Simulation summary

We ran PBEsol ΔSCF on r²SCAN+rVV10 geometries on a B atom (bonded to 3 Cl, and to O of the surface) of intact adsorbed BCl3 on β-Si₃N₄(0001) termination carrying 6.0 OH + 6.0 NH per nm² (surface coverage 0.67 nm⁻²) (remark: not checked against measurements; the surface is metastable, as it has a lower form; a bond of the surface opens) and found that its core-level B 1s binding-energy shift (relative to B bonded to 3 Cl in gaseous BCl3) is -1.86 eV. When the B_Si–P_Si center in zircon-type hafnium silicate (charge 0, atom: B with 4 O at 1.50 to 1.51 Å, part of the defect) is calculated with HSE06 ΔSCF on r²SCAN geometries (remark: such values missed their lab check, which had only other elements), the core-level B 1s binding-energy shift (relative to B on Si's site at charge -1) is 0.29 eV. We ran r²SCAN ΔSCF on r²SCAN+rVV10 geometries on a B atom (in C4H10BO2; bonded to 2 O, and to O of the surface) of the adsorbed product of the step O-H* + B(OEt)3 → O-B(OEt)2* + EtOH on α-cristobalite SiO2(101) with 4.9 single silanols per nm² (coverage 0.61 per nm²) (remark: not checked against measurements; the product may have lower forms) and found that its core-level B 1s binding-energy shift (relative to B bonded to 3 O in gaseous B(OEt)3) is 0.67 eV, its initial-state part of the B 1s shift (relative to B bonded to 3 O in gaseous B(OEt)3) is 1.26 eV and its final-state (screening) part of the B 1s shift (relative to B bonded to 3 O in gaseous B(OEt)3) is -0.59 eV. When the B_Al–Ge_Al center in wurtzite aluminum nitride (charge +1, atom: B with 4 N at 1.64 to 1.78 Å, part of the defect) is calculated with r²SCAN ΔSCF (remark: such values missed their lab check, which had only other elements), the core-level B 1s binding-energy shift (relative to B on Al's site at charge 0) is 0.59 eV, the initial-state part of the B 1s shift (relative to B on Al's site at charge 0) is 0.59 eV and the final-state (screening) part of the B 1s shift (relative to B on Al's site at charge 0) is 0.00 eV.